We ran rev-vdW-DF2 on the Zn_Si defect in the topmost plane of the Si-terminated (021) surface of ZrSi2 (cell axes ordered c < a < b) (remark: metastable, as the impurity lies lower away from the site) and found that its h_Zn above the clean-surface top atomic plane is 0.47 angstrom, its deviation of the zinc atom from the regular lattice position is 0.55 angstrom, its nearest-neighbor Zn–Si distance is 2.67 angstrom, its nearest-neighbor Zn–Zr distance is 2.86 angstrom, its Bader charge of the zinc atom is -0.21 e and its maximal displacement magnitude among host atoms is 0.15 angstrom.